Calculated properties

With hybrid DFT (HSE06), we obtain for the (Zr(La)–Sr(La)) defect complex in hexagonal La₂O₃ (P3̄m1) (remark: a level of Zr_La(0) may be missing) a binding energy of the complex (neutral defects, energy cost of separating the pair) of 4.51 eV.
Calculations on the (Oᵢ–Ti(Hf)) defect complex in ferroelectric orthorhombic HfO₂ with PBE0 yield a binding energy of the complex (Ti(Hf)[0] + Oᵢ[0] -> (Ti(Hf)-Oᵢ)[0], energy cost of separating the pair) of 0.36 eV, a binding energy of the complex (Ti(Hf)[0] + Oᵢ[2-] -> (Ti(Hf)-Oᵢ)[2-], energy cost of separating the pair) of 0.22 eV, a binding energy of the complex (Ti(Hf)[-] + Oᵢ[2-] -> (Ti(Hf)-Oᵢ)[3-], energy cost of separating the pair) of -0.10 eV and a binding energy of the complex (Ti(Hf)[2-] + Oᵢ[2-] -> (Ti(Hf)-Oᵢ)[4-], energy cost of separating the pair) of -0.37 eV.
With hybrid DFT (HSE06), we obtain for the (Mg(Zr)–Ge(Zr)) defect complex in monoclinic ZrO₂ (remark: the host may rearrange around Ge_Zr–Mg_Zr(0)) a binding energy of the complex (neutral defects, energy cost of separating the pair) of 0.71 eV.
With DFT (r2SCAN), we obtain for the (Hᵢ–Hᵢ) defect complex in cubic BAs (F4̄3m) a binding energy of the complex (Hᵢ[0] + Hᵢ[0] -> (Hᵢ-Hᵢ)[0], energy cost of separating the pair) of 1.93 eV.
Calculations on Ca on Ga's site next to Sc on Ga's site in wurtzite GaN (P63mc) with hybrid DFT (HSE06) yield a binding energy of the complex (Fermi level at the valence band maximum, energy cost of separating the pair) of 0.04 eV, a binding energy of the complex (Fermi level in the middle of the gap, energy cost of separating the pair) of 0.02 eV, a binding energy of the complex (Fermi level at the conduction band minimum, energy cost of separating the pair) of 0.02 eV and a binding energy of the complex (neutral defects, energy cost of separating the pair) of 0.01 eV.
With hybrid DFT (HSE06), we obtain for the (Sb(Ge)–Ga(Ge)) defect complex in rutile GeO₂ a binding energy of the complex (Fermi level at the valence band maximum, energy cost of separating the pair) of 0.19 eV, a binding energy of the complex (Fermi level in the middle of the gap, energy cost of separating the pair) of 0.43 eV, a binding energy of the complex (Fermi level at the conduction band minimum, energy cost of separating the pair) of 0.43 eV and a binding energy of the complex (neutral defects, energy cost of separating the pair) of 3.93 eV.
Calculations on Si on Hf's site next to Si on Hf's site in HfSiO4 (I41/amd) with PBE0 (remark: Si_Hf–Si_Hf(+4) may not be converged; the host may rearrange around Si_Hf(+2)) yield a binding energy of the complex (Si(Hf)[2+] + Si(Hf)[2+] -> (Si(Hf)-Si(Hf))[4+], energy cost of separating the pair) of 1.31 eV.
With hybrid DFT (HSE06), we obtain for the (Va(Ge)–C(Si)) defect complex in zinc-blende SiGe (F4̄3m) (alloy in an ordered configuration) (remark: C_Si–v_Ge(-2) can rearrange into a lower defect; C_Si(0) can rearrange into a lower defect; v_Ge(-3) can rearrange into a lower defect) a binding energy of the complex (Fermi level at the conduction band minimum, energy cost of separating the pair) of 0.27 eV.
Calculations on the (As(Si)–As(Si)) defect complex in alpha-quartz SiO₂ with PBE0 (remark: the host may rearrange around As_Si–As_Si(0)) yield a binding energy of the complex (As(Si)[-] + As(Si)[+] -> (As(Si)-As(Si))[0], energy cost of separating the pair) of 2.00 eV.
With hybrid DFT (HSE06), we obtain for F on O's site next to F on O's site in Si2N2O (Cmc21) a binding energy of the complex (Fermi level at the valence band maximum, energy cost of separating the pair) of -0.47 eV, a binding energy of the complex (Fermi level in the middle of the gap, energy cost of separating the pair) of -0.45 eV and a binding energy of the complex (Fermi level at the conduction band minimum, energy cost of separating the pair) of -0.48 eV.
With DFT (r2SCAN), we obtain for the (Va(O)–Va(O)) defect complex in rutile (TiO₂) (remark: sensitive to the host's soft mode; v_O–v_O(+4) may not be converged) a binding energy of the complex (Va(O)[2+] + Va(O)[2+] -> (Va(O)-Va(O))[4+], energy cost of separating the pair) of 0.07 eV.
Calculations on the (Ti(Al)–Ca(Al)) defect complex in alpha-Al₂O₃ with PBE0 yield a binding energy of the complex (Ca(Al)[+] + Ti(Al)[+] -> (Ca(Al)-Ti(Al))[2+], energy cost of separating the pair) of 0.04 eV, a binding energy of the complex (Ca(Al)[0] + Ti(Al)[+] -> (Ca(Al)-Ti(Al))[+], energy cost of separating the pair) of 0.36 eV, a binding energy of the complex (Ca(Al)[-] + Ti(Al)[+] -> (Ca(Al)-Ti(Al))[0], energy cost of separating the pair) of 0.68 eV, a binding energy of the complex (Ca(Al)[-] + Ti(Al)[0] -> (Ca(Al)-Ti(Al))[-], energy cost of separating the pair) of 0.13 eV and a binding energy of the complex (Ca(Al)[-] + Ti(Al)[-] -> (Ca(Al)-Ti(Al))[2-], energy cost of separating the pair) of -0.35 eV.
With DFT (r2SCAN), we obtain for the (Hᵢ–Si(Ga)) defect complex in zinc-blende GaAs a binding energy of the complex (Si(Ga)[+] + Hᵢ[+] -> (Si(Ga)-Hᵢ)[2+], energy cost of separating the pair) of -0.28 eV and a binding energy of the complex (Si(Ga)[+] + Hᵢ[-] -> (Si(Ga)-Hᵢ)[0], energy cost of separating the pair) of 1.06 eV.
With hybrid DFT (HSE06), we obtain for the (Siᵢ–Au(Si)) defect complex in diamond cubic Si (remark: Au_Si–Si_i(0) has rearranged away from the named sites) a binding energy of the complex (neutral defects, energy cost of separating the pair) of 3.13 eV.
Calculations on the (Ge(In)–C(O)) defect complex in bixbyite In₂O₃ (Ia3̄) with hybrid DFT (HSE06) (remark: the host may rearrange around C_O–Ge_In(+5); C_O–Ge_In(+5) may not be converged; C_O(+6) may not be converged) yield a binding energy of the complex (Fermi level in the middle of the gap, energy cost of separating the pair) of -0.45 eV.
Calculations on the (Va(O)–Al(Ga)) defect complex in monoclinic Ga₂O₃ with hybrid DFT (HSE06) (remark: Al_Ga–v_O(+2) has rearranged away from the named sites) yield a binding energy of the complex (Al(Ga)[0] + Va(O)[2+] -> (Al(Ga)-Va(O))[2+], energy cost of separating the pair) of 0.04 eV.